DFT-r2SCAN gives Ti-doped Σ9 (221)[1-10] symmetric tilt grain boundary of fcc Cu (solute replacing Cu at 3.4 Å from the GB plane, coverage of 1 atom per 0.77 nm²) (remark: this method missed its lab check) a segregation energy relative to a substitutional site in bulk Cu (negative = favorable segregation) of -0.13 eV.